First-principles data

r2SCAN+rVV10 run on Cd1 Cs2 Mn2 S4 (P42/nnm) finished: maximum altermagnetic splitting ΔE_max = 0.27 eV, mean altermagnetic band splitting = 0.047 eV, energy gain of the most stable altermagnetic configuration over the lowest non-altermagnetic one = 0.2 meV per magnetic atom
r2SCAN+rVV10 run on K3TaMn2As4 (Cm) finished: maximum altermagnetic splitting ΔE_max = 1.07 eV, mean altermagnetic band splitting = 0.375 eV, energy gain of the most stable altermagnetic configuration over the lowest non-altermagnetic one = 0.2 meV per magnetic atom
r2SCAN+U run on Fe2Mo3O8 (P63mc) finished: maximum altermagnetic splitting ΔE_max = 0.04 eV, mean altermagnetic band splitting = 0.004 eV, energy gain of the most stable altermagnetic configuration over the lowest non-altermagnetic one = 0.3 meV per magnetic atom
r2SCAN+U run on TlSr2MnO5 (Ima2) finished: maximum altermagnetic splitting ΔE_max = 0.22 eV, mean altermagnetic band splitting = 0.021 eV, energy gain of the most stable altermagnetic configuration over the lowest non-altermagnetic one = 15.6 meV per magnetic atom
DFT-r2SCAN run on F3 O1 Ru1 (Cc) finished: maximum altermagnetic splitting ΔE_max = 0.20 eV, mean altermagnetic band splitting = 0.047 eV, energy gain of the most stable altermagnetic configuration over the lowest non-altermagnetic one = 5.2 meV per magnetic atom
DFT-r2SCAN run on Cu1 Fe1 Se1 Te1 (I212121) finished: maximum altermagnetic splitting ΔE_max = 0.40 eV, mean altermagnetic band splitting = 0.071 eV, energy gain of the most stable altermagnetic configuration over the lowest non-altermagnetic one = 42.8 meV per magnetic atom
r2SCAN+U run on As1 Co1 Fe1 O5 (C2/c) finished: maximum altermagnetic splitting ΔE_max = 0.49 eV, mean altermagnetic band splitting = 0.070 eV, energy gain of the most stable altermagnetic configuration over the lowest non-altermagnetic one = 50.4 meV per magnetic atom
r2SCAN+U+rVV10 run on Ag1 Br3 Co1 (R3c) finished: maximum altermagnetic splitting ΔE_max = 0.10 eV, energy gain of the most stable altermagnetic configuration over the lowest non-altermagnetic one = 11.9 meV per magnetic atom
DFT-r2SCAN run on Ag1 Be1 F5 K1 (C2/c) finished: maximum altermagnetic splitting ΔE_max = 0.18 eV, mean altermagnetic band splitting = 0.046 eV, energy gain of the most stable altermagnetic configuration over the lowest non-altermagnetic one = 0.1 meV per magnetic atom
r2SCAN+U run on Mo2 O5 (Fddd) finished: maximum altermagnetic splitting ΔE_max = 1.51 eV, mean altermagnetic band splitting = 0.581 eV, energy gain of the most stable altermagnetic configuration over the lowest non-altermagnetic one = 2.8 meV per magnetic atom
DFT-r2SCAN run on Ba4 Cu3 O8 Tl1 (P4/mnc) finished: maximum altermagnetic splitting ΔE_max = 0.12 eV, mean altermagnetic band splitting = 0.014 eV, energy gain of the most stable altermagnetic configuration over the lowest non-altermagnetic one = 9.7 meV per magnetic atom
r2SCAN+rVV10 run on Cl1 Co2 I3 (P42nm) finished: maximum altermagnetic splitting ΔE_max = 0.08 eV, mean altermagnetic band splitting = 0.010 eV, energy gain of the most stable altermagnetic configuration over the lowest non-altermagnetic one = 0.0 meV per magnetic atom
r2SCAN+U+rVV10 run on F4 Fe2 Mn1 O2 (Pbcn) finished: maximum altermagnetic splitting ΔE_max = 0.04 eV, mean altermagnetic band splitting = 0.002 eV, energy gain of the most stable altermagnetic configuration over the lowest non-altermagnetic one = 13.4 meV per magnetic atom
DFT-r2SCAN run on Cu1 Hg1 O2 (I41/a) finished: maximum altermagnetic splitting ΔE_max = 0.29 eV, mean altermagnetic band splitting = 0.083 eV, energy gain of the most stable altermagnetic configuration over the lowest non-altermagnetic one = 10.9 meV per magnetic atom
DFT-r2SCAN run on MgMnSe2 (P2221) finished: maximum altermagnetic splitting ΔE_max = 0.42 eV, mean altermagnetic band splitting = 0.094 eV, energy gain of the most stable altermagnetic configuration over the lowest non-altermagnetic one = 7.3 meV per magnetic atom
DFT-r2SCAN run on Fe2O(AsO4) (I41/amd) finished: maximum altermagnetic splitting ΔE_max = 0.30 eV, mean altermagnetic band splitting = 0.098 eV, energy gain of the most stable altermagnetic configuration over the lowest non-altermagnetic one = 30.4 meV per magnetic atom